tetragonal Au$_{2}$AgGa (P4/mmm, No. 123) / DFT (r2SCAN) / mean ε2 over 800–2500 nm (interband only, no Drude term): 31
orthorhombic Sc$_{6}$Ru$_{2}$Bi (Immm, No. 71) / DFT (r2SCAN) / mean ε2 over 800–2500 nm (interband only, no Drude term): 36
shandite-type Ni$_{3}$Pb$_{2}$Se$_{2}$ (R-3m, No. 166) / DFT (r2SCAN) / mean ε2 over 800–2500 nm (interband only, no Drude term): 29
monoclinic CoTeSe$_{2}$ (P2$_{1}$/m, No. 11) / r2SCAN+rVV10 / mean ε2 over 800–2500 nm (interband only, no Drude term): 20
tetragonal Cu$_{2}$AsS$_{4}$ (I-42m, No. 121) / DFT (r2SCAN) / mean ε2 over 800–2500 nm (interband only, no Drude term): 3.9
monoclinic LaYIr (C2/m, No. 12) / DFT (r2SCAN) / mean ε2 over 800–2500 nm (interband only, no Drude term): 24
monoclinic Sr$_{2}$Ge$_{2}$Si (C2/m, No. 12) / DFT (r2SCAN) / mean ε2 over 800–2500 nm (interband only, no Drude term): 21
MgTi4GaN2 (P-6m2) / DFT (r2SCAN) / mean ε2 over 800–2500 nm (interband only, no Drude term): 38
tetragonal ZrPd$_{6}$Cu (P4/mmm, No. 123) / DFT (r2SCAN) / mean ε2 over 800–2500 nm (interband only, no Drude term): 33
orthorhombic Cr$_{2}$CoRu (Pmmm, No. 47) / DFT (r2SCAN) / mean ε2 over 800–2500 nm (interband only, no Drude term): 36
rhombohedral MgTi$_{3}$Rh$_{4}$ (R-3m, No. 166) / DFT (r2SCAN) / mean ε2 over 800–2500 nm (interband only, no Drude term): 25
monoclinic GeAsTe$_{3}$ (P2$_{1}$/m, No. 11) / r2SCAN+rVV10 / mean ε2 over 800–2500 nm (interband only, no Drude term): 22
hexagonal Ba$_{2}$Au$_{2}$SnAs (P-6m2, No. 187) / DFT (r2SCAN) / mean ε2 over 800–2500 nm (interband only, no Drude term): 12
orthorhombic FePt$_{2}$ (Immm, No. 71) / DFT (r2SCAN) / mean ε2 over 800–2500 nm (interband only, no Drude term): 35
orthorhombic RhPt$_{2}$B (Pmmn, No. 59) / DFT (r2SCAN) / mean ε2 over 800–2500 nm (interband only, no Drude term): 62
Zr2Pt4AlSi3 (P-4m2) / DFT (r2SCAN) / mean ε2 over 800–2500 nm (interband only, no Drude term): 29
orthorhombic Pd$_{4}$Au (Immm, No. 71) / DFT (r2SCAN) / mean ε2 over 800–2500 nm (interband only, no Drude term): 45
La2MgGa7 (P-4m2) / DFT (r2SCAN) / mean ε2 over 800–2500 nm (interband only, no Drude term): 43
orthorhombic ZrTiCo$_{2}$ (Cmcm, No. 63) / DFT (r2SCAN) / mean ε2 over 800–2500 nm (interband only, no Drude term): 19
CaNb2Al4 (I4/mmm) / DFT (r2SCAN) / mean ε2 over 800–2500 nm (interband only, no Drude term): 30
Sc3GaN (Pm-3m) / DFT (r2SCAN) / mean ε2 over 800–2500 nm (interband only, no Drude term): 4.5
orthorhombic La$_{2}$Ni$_{4}$In$_{3}$ (Cmce, No. 64) / DFT (r2SCAN) / mean ε2 over 800–2500 nm (interband only, no Drude term): 36
hexagonal Y$_{3}$PtAl$_{3}$Ge$_{2}$ (P-62m, No. 189) / DFT (r2SCAN) / mean ε2 over 800–2500 nm (interband only, no Drude term): 15
kagome LuV$_{6}$Sn$_{6}$ / DFT (r2SCAN) / mean ε2 over 800–2500 nm (interband only, no Drude term): 39
tetragonal BaNd$_{2}$Mn$_{2}$O$_{7}$ (I4/mmm, No. 139) / r2SCAN+U / mean ε2 over 800–2500 nm (interband only, no Drude term): 4.8
ScHf3 (Pmm2) / DFT (r2SCAN) / mean ε2 over 800–2500 nm (interband only, no Drude term): 33
CaPdGaGe2 (I-4m2) / DFT (r2SCAN) / mean ε2 over 800–2500 nm (interband only, no Drude term): 24
tetragonal HfV$_{2}$H$_{4}$ (I4$_{1}$/a, No. 88) / DFT (r2SCAN) / mean ε2 over 800–2500 nm (interband only, no Drude term): 40
orthorhombic Ag$_{5}$As (Amm2, No. 38) / DFT (r2SCAN) / mean ε2 over 800–2500 nm (interband only, no Drude term): 42
Hf3Co2 (Immm) / DFT (r2SCAN) / mean ε2 over 800–2500 nm (interband only, no Drude term): 43
monoclinic SrMg$_{2}$Si$_{2}$ (P2$_{1}$/m, No. 11) / DFT (r2SCAN) / mean ε2 over 800–2500 nm (interband only, no Drude term): 10
VMoRh6 (P4/mmm) / DFT (r2SCAN) / mean ε2 over 800–2500 nm (interband only, no Drude term): 74